{"compound": "H6NiRb3", "space_group": "Fm-3m, #225", "method": "PBEsol", "calculated band gap [eV]": 0.00}
{"compound": "Cu5CoPd3Pt", "space_group": "Pmm2", "method": "MACE-MPA-0 (machine-learned potential)", "bulk modulus [GPa]": 147}
{"compound": "O4Os", "space_group": "I-42m, #121", "system": "at a pressure of 4 GPa", "method": "rSCAN", "hole mass (harmonic mean over directions) [m_e]": 3.720}
{"compound": "As2Be2Ge2PSb", "space_group": "P1, #1", "system": "P1 configuration, 58% heteroatomic pairs", "method": "N12-SX", "calculated band gap [eV]": 0.46}
{"compound": "As4NbTi4VZr2", "space_group": "Amm2, #38", "method": "r2SCAN", "density of states within about 0.4 eV of the Fermi level [states/eV per atom]": 0.609, "spin polarisation near the Fermi level [%]": 9.21, "largest spin moment on one atom [μB]": 2.004}
{"compound": "PuTl3", "space_group": "Pm-3m, #221", "method": "r2SCAN", "energy of formation [eV per atom]": -0.17}
{"compound": "BeMgSe4Zn2", "space_group": "Ama2, #40", "method": "MACE-MPA-0 (machine-learned potential)", "bulk modulus [GPa]": 59}
{"compound": "Sn2Zn2SeTe3", "space_group": "P3m1", "method": "PBE0", "calculated band gap [eV]": 1.59}
{"compound": "Cu2GeSe4Zn", "space_group": "Aem2, #39", "method": "PET-MAD-S 1.6 (machine-learned potential)", "energy of formation [eV per atom]": -0.44}
{"compound": "Ag2Br4CsTl", "space_group": "I222, #23", "method": "SOGGA", "volume [Å³ per atom]": 33.4}
{"compound": "ScTa5", "space_group": "Cmmm", "system": "at 1 GPa", "method": "HSE06", "density of states within about 0.2 eV of the Fermi level [states/eV per atom]": 0.997}
{"compound": "CdY", "space_group": "Pm-3m, #221", "system": "in the ZnY lattice", "method": "optB88-vdW", "density of states within about 0.2 eV of the Fermi level [states/eV per atom]": 1.241, "mean Fermi velocity [10⁵ m/s]": 2.671, "shear modulus (Hill average) [GPa]": 32.69, "Young's modulus (Hill average) [GPa]": 88.94, "elastic constant C11 [GPa]": 122.5, "elastic constant C12 [GPa]": 97.78}